ordered Cd$_{0.375}$Zn$_{0.625}$Te (#8), substitutional Sb impurity at the Te site (Sb$_\text{Te}$) (site 6 of 8), 1 out of 24; PBEsol (remark: doubtful: the moment doesn't fit the electron count, so bands are partly filled on this k-mesh); total spin moment per cell 0.555 μ_B; maximum local spin moment 0.089 μ_B
MgGeF$_{4}$ (#1), 2D sheet, 2-layer-thick film; HSE06; theoretical bandgap energy 5.86 eV
Ti2Ni2Zn3 (R-3m); MACE-MPA-0 (machine-learned potential) (remark: without LO-TO splitting); highest-frequency Γ mode without LO–TO splitting 243 cm-1
Ni$_{2}$GaS$_{3}$(010) slab (#9), 5.4 Å thick film; PBEsol+DMFT; maximum dynamically screened moment of a d shell in the paramagnetic state 0.405 μ_B; max. d-shell μ$_{inst}$ 1.122 μ_B; quasiparticle mass renormalization 1.814
Ba$_{2}$LiAg$_{3}$In$_{4}$ (#115); r2SCAN; formation enthalpy -0.36 eV per atom
YNiGe (Pnma), Ta substituting for Y, 1 in 8; HSE06; substitution energy E$_{sub}$ 1.69 eV
In2Al2GaP3S3 (Pmm2); PBEsol; formation enthalpy -0.54 eV per atom
LiAgCl$_{2}$ (#115); r2SCAN+D4; theoretical width of the largest electronic gap close to E$_{F}$ 3.024 eV; theoretical energy separation between the highest filled and lowest empty states 3.024 eV
SrLaCoH6 (F-43m), neutral Co vacancy, 36-atom cell; PBEsol (remark: doubtful); total spin moment per cell 0.001 μ_B
tetragonal YC2 (I4/mmm), W substituting for Y, 1 in 16; r2SCAN; substitution energy E$_{sub}$ 4.87 eV
HfSi2 (C2/c), Pd substituting for Si (next to 4 Hf and 4 Si), 1 in 20; r2SCAN; cell length a 3.671 angstrom; lattice parameter b 14.54 angstrom; lattice constant c 3.646 angstrom; ⟨d⟩ from the doped site to its 8 NNs 2.700 angstrom; relative change in mean atomic volume 0.205 %
FeCo$_{5}$Pd$_{2}$(11$\bar{2}$0) slab (#156), 3.8 Å thick film; PBEsol; mean nearest-neighbor separation 2.375 angstrom; z$_{max}$ − z$_{min}$ of the slab's atomic positions 2.822 angstrom; min. internuclear distance 2.193 angstrom
Zn$_{3}$SiGe$_{2}$C$_{3}$S$_{3}$ (#157); HSE06; theoretical bandgap energy 2.44 eV
Y$_{6}$GeTe$_{3}$Se$_{2}$(010) slab (#12), 6.2 Å thick film; HSE12s; theoretical bandgap energy 0.00 eV
Ba$_{3}$In$_{2}$Ge$_{2}$(100) slab (#71), 11.2 Å thick film; HSE06 (remark: doubtful: it includes the strain energy of another functional's geometry); γ$_{surf}$ 0.74 J m⁻²
cubic BAs (F-43m), Bi substituting for As, 1 in 27; r2SCAN; substitution energy E$_{sub}$ 2.68 eV
HfVSe$_{3}$Te (#8), 2D sheet, 2-layer-thick film; HISS (remark: doubtful: this k-mesh is coarse for a metal); work function φ 6.09 eV
BeNa2SnSe4 (I-42m); PET-OMAD-S (machine-learned potential); volume 26.0 Å3/atom
WMo2ReS8 (Cm); rev-vdW-DF2; formation enthalpy -0.86 eV per atom
CaCu4Zn4 (I4/m), (101) surface, 3.8 Å film; HSE06 (remark: doubtful: it includes the strain energy of another functional's geometry); γ$_{surf}$ 0.97 J m⁻²
Hf$_{2}$Zr$_{2}$FeNiAs$_{2}$ (#6); r2SCAN; DOS near E$_{F}$ (about ±0.4 eV) 0.675 states/eV per atom; alloy formation enthalpy from the Pm parent compounds Zr$_{4}$FeNiAs$_{2}$ and Hf$_{4}$FeNiAs$_{2}$ 1.884 meV/atom
NbMnPd14 (P4/mmm), neutral Pd vacancy (site 2 of 5), 32-atom cell, from the pure elements; PBEsol; defect formation enthalpy ΔH$_{f}$ 1.45 eV
Ga$_{3}$AlP$_{2}$Sb$_{2}$ (#35); r2SCAN; cell length a 8.186 angstrom; lattice parameter b 8.191 angstrom; lattice constant c 5.821 angstrom
Ni$_{4}$Ag$_{3}$In$_{3}$ (#164), substitutional Pb impurity at the In site (Pb$_\text{In}$) (11-fold site), 1 out of 9; r2SCAN+SOC; substitution energy E$_{sub}$ 0.45 eV
FeCo$_{4}$Pt$_{5}$(110) slab (#47), 8.6 Å thick film; PBEsol; magnetization M 1.24 μ_B/atom
Sc$_{2}$Zn$_{3}$In$_{3}$ (#47); optB88-vdW (remark: doubtful: it includes the strain energy of another functional's geometry); formation enthalpy -0.30 eV per atom
Cu$_{8}$Zn$_{2}$GaGe (#2); PBEsol; average nearest-neighbor distance around Ge (CN = 12) 2.607 angstrom
WPt$_{3}$(100) slab (#59), 9.1 Å thick film; r2SCAN; DOS near E$_{F}$ (about ±0.2 eV) 0.724 states/eV per atom
MgCd2Hg2Te5 (Cm), Sb substituting for Cd (site 2 of 2), 1 in 6; HSE06; theoretical energy separation between the highest filled and lowest empty states 0.000 eV
CsLi$_{2}$Sb(100) slab (#59), 14.3 Å thick film; HISS+SOC; theoretical bandgap energy 1.65 eV
USiSe (I4/mmm); PBEsol; DOS near E$_{F}$ (about ±0.4 eV) 1.694 states/eV per atom; spin polarization P close to the Fermi level 58.15 %; maximum local spin moment 1.388 μ_B
CaV$_{2}$Ga$_{4}$ (#139); PET-OMAD-S (machine-learned potential); formation enthalpy -0.36 eV per atom